Computed values

Crystal & Symmetry & Case & Theory & Remark & Result \\
\hline
ZrTi4N5 & I4/mmm & - & r2SCAN & - & elastic modulus C$_{33}$ 554.8 GPa; elastic modulus C$_{44}$ 161.4 GPa; Poisson's ratio ν$_H$ in the Hill approximation 0.230; longitudinal acoustic velocity (polycrystalline average) 9.514 km/s; S-wave velocity of the polycrystalline material 5.634 km/s; Debye temperature Θ$_D$ from the average sound velocity 859.6 K \\
Ag$_2$ZnSnOTe$_3$ & Cm & - & MACE-MPA-0 (machine-learned potential) & - & E$_f$ -0.40 eV atom⁻¹ \\
K2CdSnBr6 & R3 & - & PBEsol & - & elastic modulus C$_{13}$ 19.68 GPa; elastic modulus C$_{33}$ 24.70 GPa; elastic modulus C$_{44}$ 8.24 GPa; Poisson's ratio ν$_H$ in the Hill approximation 0.373; longitudinal acoustic velocity (polycrystalline average) 2.906 km/s; S-wave velocity of the polycrystalline material 1.309 km/s \\
Bi$_2$Ge$_2$O$_7$ & Fd$\bar{3}$m & same cell size and shape as Bi$_2$Sn$_2$O$_7$ & HSE06 & - & calculated band gap 2.90 eV \\
Mo$_2$Re$_2$S$_5$TeSe$_2$ & Pm & uniaxial strain ε = +1.5% along [100] & rMGGAC & - & N(E) within ~0.4 eV of E$_F$ 0.405 states/eV per atom \\
NaCaTlGe & F$\bar{4}$3m & - & PBEsol & - & V/N 24.4 Å^3/atom \\
CrTe$_2$ & Pnnm & under biaxial strain of +1% in the (001) plane & r2SCAN & not the ground state & N(E) within ~0.2 eV of E$_F$ 0.555 states/eV per atom; largest on-site spin moment 3.175 μB; ΔE vs. the undeformed cell 1.902 meV/atom; direction-averaged in-plane stress σ$_{ip}$ (positive for tension) 1.218 GPa \\
NbMoB & Cmcm & - & vdW-DF-C09 & - & N(E) within ~0.2 eV of E$_F$ 0.415 states/eV per atom \\